[revTPSS] Ti₂Sc₂SiGe in Imma, #74 (remark: doubtful: it includes the strain energy of another functional's geometry): E_form = -0.79 eV per atom
[vdW-DF2] Cr₃MoV₄ in Pmmm, #47, substitutional manganese impurity at the chromium site (Mn_Cr) (14-fold site), substituted fraction x = 1/12 (remark: doubtful: it includes the strain energy of another functional's geometry): substitution energy = -0.47 eV
[PET-OMat-S (machine-learned potential)] AuAg₃Pd₄V₄ in C2, #5: GH = 60.74 GPa, VRH-averaged elastic modulus E = 159.0 GPa, maximum zone-centre vibrational frequency of the computational cell = 226.5 cm⁻¹, enthalpy of mixing ΔH_mix from the C2/c end members VPdAu and VPdAg = -2.011 meV/atom, ν_VRH = 0.309, vL (polycrystal) = 4.578 km s⁻¹
[r²SCAN+SOC] LaAu6 in C2/c, neutral La-on-Au antisite (site 2 of 3), 28-atom cell: density of electronic states g(E) within roughly 0.4 eV on either side of the Fermi level = 0.368 states/eV per atom
[DFT (PBEsol)] Ga₃AlMg₂S₄Se₄ in P1, #1: static εr = 8.8
[r2SCAN meta-GGA] MoSc₂Si₂ in P4/mbm, #127, (100) slab, 6.7 Å thick film: work function = 3.69 eV
[HSE06 hybrid DFT] W₁₄TiHf in Cmmm, #65, neutral tungsten vacancy (V_W) (site 4 of 6), 32 atoms per supercell: density of electronic states g(E) within roughly 0.4 eV on either side of the Fermi level = 0.469 states/eV per atom
[DFT (PBEsol)] BiBaLi₄Sb in P2/m, #10 (remark: doubtful): electron effective mass = 0.36 m₀
[r²SCAN+SOC] CsClF₆ in R3̄, #148 (remark: doubtful): electron effective mass = 3.56 m₀
[r²SCAN+D3(BJ)] Sn₂MgO₃ in Pmm2, #25, sheet, number of layers: 2: cleavage energy = 0.48 J/m²
[r2SCAN meta-GGA] IrRhCoNi in R3m, (11-20) surface, 6.6 Å film (remark: doubtful): work function = 4.49 eV
[rMS-RPBEl] Ag5Al3, (100) film, about 9 Å thick ({103} on the underlying tetragonal axes), with Cu for the outermost Ag: work function = 4.25 eV
[MACE-MPA-0 (machine-learned potential)] RhCr in Cmmm, #65: bulk modulus B = 205 GPa
[r2SCAN meta-GGA] NbTa₂Hf₂C₅ in I4/mmm, #139, neutral tantalum vacancy (V_Ta), 50-atom supercell, elemental reference states: formation energy = 4.57 eV
[DFT (PBEsol)] PdRuZr₄ in P4/mmm, #123, neutral palladium-on-ruthenium antisite defect (Pd_Ru), 24 atoms per supercell: density of electronic states g(E) within roughly 0.4 eV on either side of the Fermi level = 0.790 states/eV per atom
[DFT (PBEsol)] Ga₃Zn₄Ca₂Si in P4̄m2, #115, substitutional aluminum impurity at the zinc site (Al_Zn) (site 3 of 3), substituted fraction x = 1/12: substitution energy = 0.13 eV
[r2SCAN meta-GGA] layered perovskite VSr₂O₄, substitutional phosphorus impurity at the oxygen site (P_O) (next to 1 V), substituted fraction x = 1/20: a-axis length = 3.841 Å, length of lattice vector c = 12.89 Å, average distance from the dopant site to its nearest neighbor = 2.227 Å, change in cell volume per atom = 3.972 %
[r2SCAN meta-GGA] IrNbMg₂ in F4̄3m, #216, (110) slab, 18.0 Å thick film: specific surface energy = 1.74 J/m²
[HSE06 hybrid DFT] AlZrHf in P6₃/mmc, #194: isotropic aggregate VS = 2.793 km s⁻¹, Debye temperature from elastic wave velocities = 339.4 K
[HISS] ZnMg₂N₂ in I4/mmm, #139, (100) slab, 9.4 Å thick film: work function = 3.51 eV
[HSEsol] Ti₃GeC in Cmcm, #63, (110) slab, 9.1 Å thick film: work function = 3.53 eV
[HSE06 hybrid DFT] Mg₄Sr in I4/m, #87, (110) slab, 10.2 Å thick film (remark: doubtful: it includes the strain energy of another functional's geometry): specific surface energy = 0.65 J/m²
[r2SCAN meta-GGA] Ni₂GdO₄ in I4₁/a, #88, substitutional zinc impurity at the nickel site (Zn_Ni), substituted fraction x = 1/8: density of electronic states g(E) within roughly 0.4 eV on either side of the Fermi level = 0.397 states/eV per atom, DOS spin polarization near EF = -58.65 %, total spin magnetic moment of the cell = 32 μ_B, max. atomic spin moment ms = 6.753 μ_B
[DFT (PBEsol)] NiZrGe in P6₃mc, #186, (101̄0) slab, 14.1 Å thick film: density of electronic states g(E) within roughly 0.2 eV on either side of the Fermi level = 0.539 states/eV per atom